DFT results

MACE-MPA-0 (machine-learned potential) run on cadmium manganese titanium oxide (CdMn₂TiO₆) [R3] finished: compression modulus = 154 GPa
r2SCAN-L run on hexagonal FeTe [P63/mmc] finished: net magnetization = 1.15 μ_B/atom
PBEsol run on Ba2CaNbS6 [C2/m] finished: electronic density of states near the Fermi level (within about 0.2 eV) = 0.556 states/eV per atom, GH = 15.95 GPa, E_Hill = 43.56 GPa, Poisson's ratio (Hill) = 0.366, polycrystalline longitudinal sound velocity = 4.322 km/s, speed of sound (shear waves, polycrystal) = 1.988 km/s
OFR2 run on Sb₆S₂Se₂Te₅ [C2/m] finished: calculated electronic band gap = 0.29 eV
HSE06 run on Zn₃MgSe₂Te₂ [P3m1], (0001) biaxial strain, ε = -1.2% finished: calculated smallest valence-to-conduction band gap at the same k-point = 1.645 eV, total energy per atom referenced to zero strain = 2.382 meV atom⁻¹, half-trace of the in-plane stress tensor (compression negative) = -1.195 GPa
HSE06 run on ScGe₂BiSe₅ [P3m1] finished: electronic density of states near the Fermi level (within about 0.2 eV) = 0.166 states/eV per atom
r2SCAN run on intermetallic TaW₃ [P2/m] finished: electronic density of states near the Fermi level (within about 0.2 eV) = 0.322 states/eV per atom, mean Fermi velocity ⟨vF⟩ = 7.771 10⁵ m/s, orientationally averaged unscreened plasma frequency = 6.430 eV, product of resistivity and electron mean free path, averaged over directions = 11.14 10⁻¹⁶ Ω m²
optB86b-vdW run on Nb₂Ta₂S₇Se [P3m1] (remark: doubtful: it includes the strain energy of another functional's geometry) finished: formation energy from the elements = -1.15 eV per atom
HISS run on V2Pt [Fmmm] finished: lowest zone-center optical phonon frequency (negative if imaginary) = 126.6 1/cm
PBEsol run on C15 Laves phase Pt₂Ba finished: electronic density of states near the Fermi level (within about 0.2 eV) = 0.582 states/eV per atom, orientationally averaged unscreened plasma frequency = 3.728 eV, product of resistivity and electron mean free path, averaged over directions = 17.24 10⁻¹⁶ Ω m²
HSE06 run on intermetallic TaFeNiAl [F-43m] finished: lowest zone-center optical phonon frequency (negative if imaginary) = 197.8 1/cm
PBEsol run on MgCd2WN4 [I-42m] (remark: doubtful: two programs disagree under PBEsol) finished: orientationally averaged effective hole mass (harmonic average) = 2.699 mₑ
r2SCAN run on wurtzite BP finished: lattice parameter a = 3.191 Å, lattice constant c = 5.295 Å, crystallographic density Dx = 2.972 g/cm³, mean NN distance = 1.959 Å, average bond length from B to its 4 closest atoms = 1.965 Å [experiment: BP (cubic, F-43m): density = 2.9 g/cm³ (298 K)]
HSE06 run on ZnAgAsS₄ [I-4] finished: calculated smallest valence-to-conduction band gap at the same k-point = 2.859 eV
BLYP run on Ba2AuO2Br [R-3m] finished: compression modulus = 36 GPa
PBEsol run on intermetallic Y₄AuZn [P4/mmm] finished: stiffness matrix element C33 = 73.49 GPa, stiffness matrix element C44 = 35.04 GPa, Poisson's ratio (Hill) = 0.292, polycrystalline longitudinal sound velocity = 3.694 km/s, speed of sound (shear waves, polycrystal) = 2.001 km/s, θD^el = 225.9 K